Calculated properties

GGA-PBEsol run on ordered Ta0.5Nb0.5N (Imm2), (100) surface plane, 7.3 Å thin film finished: mean nearest-neighbour (NN) spacing = 2.128 Å, height difference between the highest and lowest nuclei in the film = 5.722 Å, shortest interatomic distance d_min = 2.034 Å
GGA-PBEsol run on CoCuAl2 (P4/mmm), (110) surface, 6.0 Å film finished: mean nearest-neighbour (NN) spacing = 2.447 Å, height difference between the highest and lowest nuclei in the film = 4.186 Å, shortest interatomic distance d_min = 2.372 Å
LDA run on HfTiTaN3 (P3m1), (11-20) surface plane, 4.6 Å thin film finished: mean nearest-neighbour (NN) spacing = 2.079 Å, height difference between the highest and lowest nuclei in the film = 3.081 Å, shortest interatomic distance d_min = 1.995 Å
GGA-PBE run on Fe2Co (Fmmm), (001) surface plane, 12.1 Å thin film finished: mean nearest-neighbour (NN) spacing = 2.431 Å, height difference between the highest and lowest nuclei in the film = 9.957 Å, shortest interatomic distance d_min = 2.418 Å
GGA-PBEsol run on wurtzite InP (P63mc), (10-10) surface, 10.8 Å film finished: mean nearest-neighbour (NN) spacing = 2.506 Å, height difference between the highest and lowest nuclei in the film = 8.930 Å, shortest interatomic distance d_min = 2.446 Å
PBE+D3(BJ) run on SbInSeTe2 (R3m), sheet, 3 layers finished: mean nearest-neighbour (NN) spacing = 2.931 Å, out-of-plane distance between the outermost atoms = 26.11 Å, mean interlayer distance = 9.656 Å
GGA-PBEsol run on TaPO5 (P4/nmm), (100) surface plane, 6.5 Å thin film finished: mean nearest-neighbour (NN) spacing = 1.641 Å, height difference between the highest and lowest nuclei in the film = 6.184 Å, shortest interatomic distance d_min = 1.467 Å
GGA-PBEsol run on V2N (I41/amd), (110) surface, 5.6 Å film finished: mean nearest-neighbour (NN) spacing = 1.889 Å, height difference between the highest and lowest nuclei in the film = 4.261 Å, shortest interatomic distance d_min = 1.825 Å
GGA-PBEsol run on K3AuGe4 (Pmmn), (100) surface plane, 9.9 Å thin film finished: mean nearest-neighbour (NN) spacing = 2.789 Å, height difference between the highest and lowest nuclei in the film = 9.335 Å, shortest interatomic distance d_min = 2.543 Å
GGA-PBEsol run on ZrO2 (Pca21), (100) surface, 7.9 Å film (remark: doubtful: a label or description may not fit the structure that was computed) finished: mean nearest-neighbour (NN) spacing = 2.018 Å, height difference between the highest and lowest nuclei in the film = 7.158 Å, shortest interatomic distance d_min = 2.012 Å
GGA-PBEsol run on InAl6, (100)-oriented slab, ≈14-Å-thick layer, film plane {221} in the underlying cubic frame, outermost Al exchanged for Zn finished: mean nearest-neighbour (NN) spacing = 2.767 Å, out-of-plane distance between the outermost atoms = 13.36 Å, separation between a replacement atom and the closest atom in the rest of the thin film = 2.626 Å
r²SCAN run on chalcopyrite cadmium tin arsenide (I-42d), (110) surface plane, 8.6 Å thin film finished: mean nearest-neighbour (NN) spacing = 2.603 Å, height difference between the highest and lowest nuclei in the film = 7.359 Å, shortest interatomic distance d_min = 2.527 Å